{"compound": "P42/mnm MgF2(100) on P3221 SiO2(01-11)", "method": "r²SCAN+rVV10 with HSE06 band edges", "valence-band offset (MgF₂ minus SiO₂) [eV]": -1.93, "conduction-band offset (MgF₂ minus SiO₂) [eV]": -0.163}
{"compound": "SrCaSi (100) (Pnma) covered by SrCaGe (100) (Pnma), fit 2", "method": "r²SCAN+rVV10 with HSE06 band edges", "valence-band offset (SrCaGe minus SrCaSi) [eV]": 0.0920, "conduction-band offset (SrCaGe minus SrCaSi) [eV]": 0.107}
{"compound": "P21/m V2O5(001) on F-43m CdTe(110)", "method": "r²SCAN+rVV10 with HSE06 band edges", "valence-band offset (V₂O₅ minus CdTe) [eV]": -2.61, "conduction-band offset (V₂O₅ minus CdTe) [eV]": -1.07}
{"compound": "Mg₂Sn (111) (Fm-3m) covered by NaF (100) (Fm-3m), fit 3", "method": "r²SCAN+rVV10 with HSE06 band edges", "valence-band offset (NaF minus Mg₂Sn) [eV]": -6.98, "conduction-band offset (NaF minus Mg₂Sn) [eV]": 1.82}
{"compound": "CdSe (10-10) (P6₃mc) covered by CdS (10-10) (P6₃mc)", "method": "r²SCAN+rVV10 with HSE06 band edges", "valence-band offset (CdS minus CdSe) [eV]": -0.554, "conduction-band offset (CdS minus CdSe) [eV]": 0.180}
{"compound": "GeAsSe (001) (Pnna) covered by LiCl (100) (Fm-3m)", "method": "r²SCAN+rVV10 with HSE06 band edges", "valence-band offset (LiCl minus GeAsSe) [eV]": -1.73, "conduction-band offset (LiCl minus GeAsSe) [eV]": 3.89}
{"compound": "Sr₂Ge (001) (Pnma) covered by BaO (100) (Fm-3m)", "method": "r²SCAN+rVV10 with HSE06 band edges", "valence-band offset (BaO minus Sr₂Ge) [eV]": -3.01, "conduction-band offset (BaO minus Sr₂Ge) [eV]": -0.565}
{"compound": "I41/a CaWO4(101) on C2/c BiVO4(11-1), fit 2", "method": "r²SCAN+rVV10 with HSE06 band edges", "valence-band offset (CaWO₄ minus BiVO₄) [eV]": -1.16, "conduction-band offset (CaWO₄ minus BiVO₄) [eV]": 1.28}
{"compound": "Ca₄Al₆O₁₃ (100) (I-43m) covered by NaCl (100) (Fm-3m)", "method": "r²SCAN+rVV10 with HSE06 band edges", "valence-band offset (NaCl minus Ca₄Al₆O₁₃) [eV]": -0.304, "conduction-band offset (NaCl minus Ca₄Al₆O₁₃) [eV]": 0.785}
{"compound": "SrMg₂N₂ (0001) (P-3m1) covered by GaAs (110) (F-43m)", "method": "r²SCAN+rVV10 with HSE06 band edges", "valence-band offset (GaAs minus SrMg₂N₂) [eV]": -0.144, "conduction-band offset (GaAs minus SrMg₂N₂) [eV]": -1.78}
{"compound": "CuAlTe₂ (110) (I-42d) covered by ZnTe (110) (F-43m)", "method": "r²SCAN+rVV10 with HSE06 band edges", "valence-band offset (ZnTe minus CuAlTe₂) [eV]": -0.165, "conduction-band offset (ZnTe minus CuAlTe₂) [eV]": -0.242}
{"compound": "SrZrO₃ (110) (Pm-3m) covered by MgO (100) (Fm-3m), fit 2", "method": "r²SCAN+rVV10 with HSE06 band edges", "valence-band offset (MgO minus SrZrO₃) [eV]": 0.509, "conduction-band offset (MgO minus SrZrO₃) [eV]": 2.35}
{"compound": "TlErS₂ (0001) (R-3m) covered by CaO (100) (Fm-3m)", "method": "r²SCAN+rVV10 with HSE06 band edges", "remark": "4f levels left out", "valence-band offset (CaO minus TlErS₂) [eV]": -1.38, "conduction-band offset (CaO minus TlErS₂) [eV]": 2.12}
{"compound": "BP (110) (F-43m) covered by Cu₂WS₄ (001) (I-42m)", "method": "r²SCAN+rVV10 with HSE06 band edges", "valence-band offset (Cu₂WS₄ minus BP) [eV]": -0.819, "conduction-band offset (Cu₂WS₄ minus BP) [eV]": -0.467}
{"compound": "Fd-3m Si(110) on R3c BiAlO3(11-20)", "method": "r²SCAN+rVV10 with HSE06 band edges", "valence-band offset (Si minus BiAlO₃) [eV]": 2.76, "conduction-band offset (Si minus BiAlO₃) [eV]": 0.196}
{"compound": "GaP (110) (F-43m) covered by KCl (110) (Fm-3m)", "method": "r²SCAN+rVV10 with HSE06 band edges", "valence-band offset (KCl minus GaP) [eV]": -2.64, "conduction-band offset (KCl minus GaP) [eV]": 1.74}
{"compound": "RbHoSe₂ (0001) (R-3m) covered by BN (0001) (P6₃/mmc)", "method": "r²SCAN+rVV10 with HSE06 band edges", "remark": "4f levels left out", "valence-band offset (BN minus RbHoSe₂) [eV]": -4.09, "conduction-band offset (BN minus RbHoSe₂) [eV]": -1.14}
{"compound": "KHgF₃ (100) (Pm-3m) covered by CsAuCl₃ (001) (I4/mmm)", "method": "r²SCAN+rVV10 with HSE06 band edges", "valence-band offset (CsAuCl₃ minus KHgF₃) [eV]": 0.886, "conduction-band offset (CsAuCl₃ minus KHgF₃) [eV]": -0.442}
{"compound": "Ba₃As₂O₈ (0001) (R-3m) covered by SnO₂ (101) (P4₂/mnm), fit 2", "method": "r²SCAN+rVV10 with HSE06 band edges", "valence-band offset (SnO₂ minus Ba₃As₂O₈) [eV]": -1.87, "conduction-band offset (SnO₂ minus Ba₃As₂O₈) [eV]": -5.29}
{"compound": "MnO₂ (100) (P4₂/mnm) covered by GeO₂ (100) (P4₂/mnm)", "method": "r²SCAN+rVV10 with HSE06 band edges", "valence-band offset (GeO₂ minus MnO₂) [eV]": -0.257, "conduction-band offset (GeO₂ minus MnO₂) [eV]": 1.72}
{"compound": "Ba₂NF (10-14) (R-3m) covered by SiGe (110) (F-43m)", "method": "r²SCAN+rVV10 with HSE06 band edges", "valence-band offset (SiGe minus Ba₂NF) [eV]": 0.525, "conduction-band offset (SiGe minus Ba₂NF) [eV]": -0.305}
{"compound": "CsAu (110) (Pm-3m) covered by CsCl (110) (Pm-3m)", "method": "r²SCAN+rVV10 with HSE06 band edges", "valence-band offset (CsCl minus CsAu) [eV]": -3.17, "conduction-band offset (CsCl minus CsAu) [eV]": 2.35}
{"compound": "CoF₂ (100) (P4₂/mnm) covered by ZnF₂ (100) (P4₂/mnm)", "method": "r²SCAN+rVV10 with HSE06 band edges", "valence-band offset (ZnF₂ minus CoF₂) [eV]": -2.21, "conduction-band offset (ZnF₂ minus CoF₂) [eV]": -1.02}
{"compound": "ScAl₃N₄ (010) (Cm) [wurtzite (11-20)] covered by Sb₂Te₃ (0001) (R-3m)", "method": "r²SCAN+rVV10 with HSE06 band edges", "valence-band offset (Sb₂Te₃ minus ScAl₃N₄) [eV]": 1.25, "conduction-band offset (Sb₂Te₃ minus ScAl₃N₄) [eV]": -3.58}
{"compound": "Fm-3m KF(100) on Immm Li2PdO2(001)", "method": "r²SCAN+rVV10 with HSE06 band edges", "valence-band offset (KF minus Li₂PdO₂) [eV]": -4.58, "conduction-band offset (KF minus Li₂PdO₂) [eV]": 0.573}
{"compound": "ZnSe (110) (F-43m) covered by GaP (110) (F-43m)", "method": "r²SCAN+rVV10 with HSE06 band edges", "valence-band offset (GaP minus ZnSe) [eV]": 0.397, "conduction-band offset (GaP minus ZnSe) [eV]": 0.268}
{"compound": "PtS₂ (0001) (P-3m1) covered by ScN (100) (Fm-3m)", "method": "r²SCAN+rVV10 with HSE06 band edges", "valence-band offset (ScN minus PtS₂) [eV]": 0.878, "conduction-band offset (ScN minus PtS₂) [eV]": 0.601}
{"compound": "BaHfN₂ (001) (P4/nmm) covered by RbF (100) (Fm-3m), fit 2", "method": "r²SCAN+rVV10 with HSE06 band edges", "valence-band offset (RbF minus BaHfN₂) [eV]": -5.79, "conduction-band offset (RbF minus BaHfN₂) [eV]": -0.194}
{"compound": "Sr₃SiO (100) (Pnma) covered by KMgF₃ (110) (Pm-3m)", "method": "r²SCAN+rVV10 with HSE06 band edges", "valence-band offset (KMgF₃ minus Sr₃SiO) [eV]": -8.56, "conduction-band offset (KMgF₃ minus Sr₃SiO) [eV]": 0.556}
{"compound": "NaLuS₂ (0001) (R-3m) covered by NaF (100) (Fm-3m)", "method": "r²SCAN+rVV10 with HSE06 band edges", "valence-band offset (NaF minus NaLuS₂) [eV]": -4.05, "conduction-band offset (NaF minus NaLuS₂) [eV]": 1.54}
{"compound": "P63mc BeO(11-20) on F-43m GaN(100), fit 2", "method": "r²SCAN+rVV10 with HSE06 band edges", "valence-band offset (BeO minus GaN) [eV]": -1.80, "conduction-band offset (BeO minus GaN) [eV]": 4.79}
{"compound": "BeSe (110) (F-43m) covered by CuAlS₂ (110) (I-42d)", "method": "r²SCAN+rVV10 with HSE06 band edges", "valence-band offset (CuAlS₂ minus BeSe) [eV]": 0.0805, "conduction-band offset (CuAlS₂ minus BeSe) [eV]": -0.120}